First-principles data

We ran PBEsol ΔSCF on r2SCAN+rVV10 geometries on a C atom (in C3H9OSi; bonded to 3 H and Si; C-Si 1.86 Å; one of 2 alike) of reacted SiMe3(OH) (split into C3H9OSi (on Hf) and H (on O)) on pristine (-111) facet of m-HfO2 (adsorbed at an areal density of 0.76/nm²) (remark: its lab check passed, but had no case like this; other products may be lower) and found that its C 1s core-level binding energy (CLBE, from the surface's pre-adsorption vacuum level, aligned to one measured peak) is 288.97 eV.
We ran HSE06 ΔSCF on r2SCAN+rVV10 geometries on a C atom (bonded to 3 H and N; one of 2 alike) of intact adsorbed HNMe2 on amorphous SiO2 with 4.1 F atoms/nm² (adsorbed at an areal density of 0.69/nm²) (remark: its lab check passed, but had no case like this; one small patch, and a learned potential made the glass; the surface is metastable, as it has a lower form) and found that its C 1s core-level binding energy (CLBE, from the surface's pre-adsorption vacuum level, aligned to one measured peak) is 292.38 eV.
When a C atom (bonded to 3 H and C) of intact adsorbed EtSH on clean β-Si3N4(10-10) surface (adsorbed at an areal density of 0.76/nm²) is calculated with r2SCAN ΔSCF on r2SCAN+rVV10 geometries (remark: its lab check passed, but had no case like this), the C 1s core-level binding energy (CLBE, from the surface's pre-adsorption vacuum level, aligned to one measured peak) is 291.13 eV.
When a C atom (in C5H7O2; bonded to H and 2 C) of reacted acetylacetone (enol) (split into C5H7O2 (on Al) and H (on O)) on bare a-Al2O3 surface (adsorbed at an areal density of 0.90/nm²) is calculated with HSE06 ΔSCF on r2SCAN+rVV10 geometries (remark: one small patch, and a learned potential made the glass; other products may be lower), the C 1s core-level binding energy (CLBE, from the surface's pre-adsorption vacuum level, aligned to one measured peak) is 290.59 eV.